Simulation summary

Within r²SCAN+rVV10, the GeCl4/NiAl(110) adsorption system with a bare substrate (molecular adsorbate, areal density 1.08 nm⁻²) (remark: this method missed its lab check; at best metastable, as a reacted form is lower in r2SCAN+rVV10) is found to have an adsorption energy, defined as E(adsorbate/surface) − E(surface) − E(free adsorbate) of -0.40 eV. Within transition-state theory on r²SCAN+rVV10, one HCl molecule in P-doped amorphous SiO2 (PSG) with eight Si atoms for every P atom (simulation cell Si32P4O74) (at the bottleneck of one simulation cell, within a ring of 8 Si and 8 O, centered 2.17 Å from the nearest atom of the unperturbed glass, shortest contact H···O 2.29 Å) (remark: not checked against measurements; the glass is a bond-switching model; for the intact gas, which may also react with the glass; uncertain by an order of magnitude or more; a real film may be far more permeable) is found to have a base-10 logarithm of the gas permeability of that cell in mol/(m·s·Pa) at 200 °C in the dilute limit of -27.5, a base-10 logarithm of the gas permeability of that cell in mol/(m·s·Pa) at 400 °C in the dilute limit of -23.9 and a base-10 logarithm of the gas permeability of that cell in mol/(m·s·Pa) at 900 °C in the dilute limit of -20.1. Within transition-state theory on optB88-vdW//r²SCAN+rVV10, the reaction OH* + APTES → C9H22NO3Si* + H2O (APTES = (3-aminopropyl)triethoxysilane) on a-SiO2 with a surface OH coverage of 4.1 per nm² (1.45 nm² supercell, gas pressure 10 Pa) (remark: r2SCAN+rVV10 missed its lab check on sticking probabilities; a lower path may exist; one patch of a glass that a learned potential made; the slab has a lower form; with estimated vibrations) is found to have a log10 of the first-order rate constant for reaction of the adsorbed species, in s⁻¹, at 250 °C of -2.5. Within transition-state theory with Eckart tunneling on PW6B95-D3(BJ)//ωB97X-D3(BJ), the gas-phase formation of BHCl2 and SiCl(CH3)3 from BCl3 and SiH(CH3)3 via ligand exchange (remark: not checked against measurements) is found to have a log10 rate constant (cm3 molecule-1 s-1, 100 °C, high-P limit) of -22.4, a log10 rate constant (cm3 molecule-1 s-1, 200 °C, high-P limit) of -20.7, a log10 rate constant (cm3 molecule-1 s-1, 300 °C, high-P limit) of -19.5 and a log10 rate constant (cm3 molecule-1 s-1, 400 °C, high-P limit) of -18.7. Within RPBE, nickel at the coincidence-lattice interface of copper (111) with the nitrogen-terminated (111) face of TiN (Γ = 1/0.66 atoms/nm², 4:3 interface supercell, twisted by 30°, TiN lattice strained -2.4% and -2.4%) (remark: not checked against measurements; an idealized interface, with no sites tried inside the TiN) is found to have a ΔE_seg for the most stable segregation site, bulk Cu substitutional reference (negative = attractive) of -0.05 eV. the reaction CN* → C* + N* on Si-terminated MnP-type RhSi(011) (axes b < a < c) was studied in harmonic transition-state theory on RPBE//rev-vdW-DF2 (remark: the barrier may be too low, as DFT didn't follow the whole path), where its log10 of the forward rate constant in s⁻¹ at 200 °C equals -28.7, its log10 of the forward rate constant in s⁻¹ at 300 °C equals -21.7, its log10 of the forward rate constant in s⁻¹ at 400 °C equals -16.8 and its base-10 logarithm of the per-site reverse rate constant in s⁻¹ at 300 °C and unit coverages equals -0.8. Within r²SCAN+rVV10//rev-vdW-DF2, CH3NCCH2(a) → CH3NCCH(a) + H(a) on the Ru(10-11) facet (remark: the same calculation in rev-vdW-DF2 missed its lab check) is found to have a transition-state energy relative to the adsorbed reactant of 0.45 eV and an apparent activation barrier, referenced to the gas-phase reactant of -3.38 eV. A Zn atom (bonded to 4 O; 3.13 Å from the defect) at interstitial H (charge -1; as a hydroxyl; nearest metals Zn at 2.3 Å, Zn at 2.4 Å, Ga at 2.5 Å, Zn at 2.5 Å and Zn at 2.6 Å) in amorphous GaZnO_x (Ga/Zn = 1/5) was studied in r2SCAN (remark: such values missed their lab check; a learned potential made the glass; it may ionize in a larger cell; metals trap two of the electrons, and in HSE06 such forms are almost never as stable as charge +1; includes a lasting rearrangement of the glass), where its ⁶⁷Zn quadrupolar coupling constant C_Q equals 18.7 MHz and its electric-field-gradient (EFG) asymmetry η equals 0.05. the gas-phase ion-pair formation e⁻ + InH2(SiMe3) → InH(SiMe3)⁺ + H⁻ + e⁻ was studied in B2GP-PLYP-D3(BJ)//ωB97X-D3(BJ) (remark: not checked against measurements), where its thermochemical threshold at 0 K equals 7.97 eV. the gas-phase abstraction Ti(N(CH3)2)4 + CH3 → Ti(CH3NCH2)(N(CH3)2)3 + CH4 was studied in ωB97M-V//ωB97X-D3(BJ) (remark: this method missed its lab check on activation energies), where its activation enthalpy ΔH‡ at 298 K for the doublet pathway from isolated reactants equals 32.5 kJ/mol. Within r2SCAN, S at the Rh(111)/TaN(0001) coincidence interface with N-terminated WC-type TaN (Γ = 1/1.00 atoms/nm², 16:13 interface supercell, twisted by 13.9°, TaN lattice strained 1.5% and 1.5%) (remark: this method missed its lab check; an idealized interface, with no sites tried inside the TaN; the fracture surfaces are metastable; the host has moments that may be an artifact) is found to have a Rice-Wang ΔW_sep per solute, solute retained on the cleaved TaN surface (< 0 embrittling) of -1.07 eV and a W_sep(segregated) − W_sep(clean) per unit area, solute on the TaN fracture surface of -0.17 J/m2. Within ωB97M-V//ωB97X-D3(BJ), the gas-phase dissociation CuCl(N2)⁺ → Cu(N2)⁺ + Cl (remark: not checked against measurements) is found to have a ΔE of dissociation at 0 K of 1.60 eV. the post-reaction complex of the gas-phase protolysis Ni(CH2CHCH2)2 + HCl → Ni(CH2CHCH2)Cl + CH3CHCH2 (S = 0) was studied in ωB97M-V//ωB97X-D3(BJ) (remark: not checked against measurements), where its H_rel (298 K, separated reactants as zero) equals -113.0 kJ/mol. Within LC-ωPBE-D3(BJ)/SMD//B3LYP-D4, the aqueous cleavage of the Si-H bond of Si(OSiH3)3-H (a cluster model of silicon's native oxide) by OH⁻ with N(CH3)4⁺ (3 further explicit waters, etchant at 1 mol/L, its parts already together, associative path) (remark: this method missed its lab check) is found to have a ΔG_RC relative to isolated reactants (T = 25 °C) of 33.1 kJ/mol, a G_rel of the 1st TS (forming Si–O bond, 25 °C, zero at separated reactants) of 49.1 kJ/mol, a G(first intermediate, adduct) − G(separated reactants) at 25 °C of -4.6 kJ/mol, a relative free energy of TS2 at 25 °C (Si-H cleavage, separated reactants taken as zero) of 43.9 kJ/mol, a relative free energy of the bond-cleaved second intermediate bearing a new group on its center (25 °C, sum of isolated reactants set to zero) of 17.2 kJ/mol and a TS3 free energy referenced to the free reactants (H transfer, 25 °C) of 36.1 kJ/mol. A C atom (in C2H5; bonded to 2 H and C, and to Si of the surface) of reacted GaEt3 (split into C4H10Ga (on Si) and C2H5 (on Si)) on p(2×2) asymmetric-dimer reconstruction of clean Si(100) (adsorbate coverage of 0.85 per nm²) was studied in HSE06 ΔSCF on r²SCAN+rVV10 geometries (remark: not checked against measurements; other products may be lower), where its core-level C 1s binding-energy shift (relative to C bonded to 2 H, C and Ga in gaseous GaEt3) equals -0.28 eV. a free-standing (111) slab of polar orthorhombic (Pca21) HfO2 with 6 cation layers (polar axis: c, cell: 1x2 (90 Å²), adsorbates: OH⁻ (positive face) and H⁺ (negative face), pairs per cell: 2) was studied in r²SCAN+rVV10 (remark: not checked against measurements), where its expansion (+) or contraction (−) of the 1–2 cation layer spacing relative to bulk (numbering starts at the face the polarization points toward) equals -0.3 %, its expansion (+) or contraction (−) of the 2–3 cation layer spacing relative to bulk (numbering starts at the face the polarization points toward) equals -0.1 %, its expansion (+) or contraction (−) of the 3–4 cation layer spacing relative to bulk (numbering starts at the face the polarization points toward) equals -0.1 %, its expansion (+) or contraction (−) of the 4–5 cation layer spacing relative to bulk (numbering starts at the face the polarization points toward) equals 0.1 % and its expansion (+) or contraction (−) of the 5–6 cation layer spacing relative to bulk (numbering starts at the face the polarization points toward) equals -0.4 %.